{"compound": "4H-SiC", "space_group": "P63mc", "system": "Be on C's site, 4H polytype, charge +3, spin 1/2, on the quasi-cubic site of C, about C1 symmetry, nucleus: C with 4 Si at 1.84 to 1.90 Å, 3.64 Å from the atom with the most spin", "method": "DFT-HSE06", "¹³C Fermi contact term a [MHz]": 15.1, "axial component b of the carbon-13 hyperfine tensor (A∥ = a + 2b) [MHz]": 2.66, "spin-up minus spin-down electron count in the atom's Voronoi cell [electrons]": 0.026, "s-orbital spin population in the atom's PAW sphere [electrons]": 0.002, "local p-channel spin population (PAW-sphere projection) [electrons]": 0.013}
{"compound": "diamond (C)", "system": "Be-S pair (Be_C–S_C), charge -1, spin 1/2, about Cs symmetry, nucleus: C with 3 C at 1.51 to 1.55 Å and 1 S at 1.70 Å, 1.7 Å from the atom with the most spin, mean of 2 alike", "method": "PBEsol on HSE06 geometries", "¹³C Fermi contact term a [MHz]": 57.4, "axial component b of the carbon-13 hyperfine tensor (A∥ = a + 2b) [MHz]": 3.17, "spin-up minus spin-down electron count in the atom's Voronoi cell [electrons]": 0.044}